Calculated properties

Task: estimate the hybrid DFT (HSE06) result for N on O's site next to Si on Hf's site in HfSiO4 (I41/amd) (charge 0, spin 1/2, about Cs symmetry, nucleus: Si with 3 O at 1.63 to 1.64 Å and 1 N at 1.78 Å, 1.78 Å from the atom with the most spin) (remark: the isotropic part lacks core polarization).
Answer: ²⁹Si principal hyperfine coupling constant (smallest in magnitude) 31.5 MHz, intermediate-magnitude principal value of the ²⁹Si hyperfine tensor 32.9 MHz and silicon-29 hyperfine interaction along the principal axis of strongest coupling 35.8 MHz